formula, system, theory, remark, cell length a [Å], b lattice parameter [Å], lattice constant c [Å], V/Z [Å3], mean interoctahedral B–X–B bond angle [deg], max. cell-angle deviation from 90° [deg]
Sr-site-substituted SrHfO3 in the perovskite structure (2 Ba per 8 f.u.), "one quasi-random cell, stress-free, space group P21/m, pseudocubic axes a ≤ b ≤ c", DFT (LDA), not checked against measurements, 4.052, 4.057, 4.075, 66.98, 159.1, 0.1